Calculated properties

compound, space group, theory, result, lab value
CrReO4, P2/c, r²SCAN+U, density 8.33 g/cm³, -
Sm2MnCo3Si4, P-4m2, DFT-r2SCAN, density 6.95 g/cm³; energy above competing phases 13 meV/atom; states at Fermi level 0.38 per eV per atom, -
tetragonal Bi₂CoTe₅, I4/mmm, r²SCAN+rVV10, density 7.64 g/cm³; energy above competing phases 245 meV/atom; cohesive energy 2.82 eV/atom; states at Fermi level 0.52 per eV per atom, -
FeBSe3, C2/m, r²SCAN+rVV10, density 5.54 g/cm³; energy above competing phases 144 meV/atom; cohesive energy 4.02 eV/atom; states at Fermi level 0.26 per eV per atom, -
monoclinic B₃BiO₆, C2, r²SCAN+rVV10, density 5.18 g/cm³; energy above competing phases 37 meV/atom; cohesive energy 6.19 eV/atom, "density = 5.033 g/cm³ (α, single crystal)"
orthorhombic LaPd₂Ti₄, Cmmm, DFT-r2SCAN, density 6.56 g/cm³; energy above competing phases 39 meV/atom; cohesive energy 4.81 eV/atom; states at Fermi level 1.03 per eV per atom, -
orthorhombic As₄La₂Sr₃, Cmcm, DFT-r2SCAN, density 4.73 g/cm³; energy above competing phases 59 meV/atom; cohesive energy 4.26 eV/atom, -
trigonal BMg₇, P3̄m1, DFT-r2SCAN, density 1.88 g/cm³; energy above competing phases 7 meV/atom; cohesive energy 2.30 eV/atom; states at Fermi level 0.32 per eV per atom, -
troilite (FeS), P-62c, DFT-r2SCAN, density 4.84 g/cm³; energy above competing phases 42 meV/atom; cohesive energy 4.31 eV/atom, "density = 4.7 g/cm³ (troilite, specific gravity of mineral); FeS (NiAs type, P63/mmc): cohesive energy = 4.14 eV per atom"
orthorhombic AsCs₄F₁₅Mn₃, Cmcm, r²SCAN+U, density 3.99 g/cm³; energy above competing phases 74 meV/atom, -
hexagonal AuLaSe, P6₃/mmc, r²SCAN+rVV10, density 9.39 g/cm³; cohesive energy 5.06 eV/atom; states at Fermi level 0.148 per eV per atom, -
orthorhombic Ge₂In₃, Cmcm, DFT-r2SCAN, density 6.36 g/cm³; cohesive energy 2.91 eV/atom; states at Fermi level 0.27 per eV per atom, -
triclinic Hf₃N₅Sc, P1̄, DFT-r2SCAN, density 9.39 g/cm³; cohesive energy 7.10 eV/atom, -
hexagonal BaCu₃O₆Sr₂, P6/mmm, r²SCAN+U, density 5.04 g/cm³; energy above competing phases 289 meV/atom, -
orthorhombic FGaPt₂Se₅, Pnma, r²SCAN+rVV10, density 7.85 g/cm³; energy above competing phases 48 meV/atom; cohesive energy 4.11 eV/atom, -
tetragonal Ba₂CoN, I4/mcm, DFT-PBEsol, density 5.43 g/cm³; energy above competing phases -41 meV/atom; states at Fermi level 1.01 per eV per atom, -